Simulation summary

r2SCAN meta-GGA predicts that Mg at the Σ3 (112)[1-10] symmetric tilt grain boundary in fcc Ir (substituting for Ir, 5.52 solute atoms per nm²) has a shortest Mg-Ir distance of 2.69 Å, a shortest Mg-Mg distance of 2.72 Å, a Bader charge of the Mg solute of 1.62 e and an expansion normal to the boundary, relative to the clean one of 0.00 Å.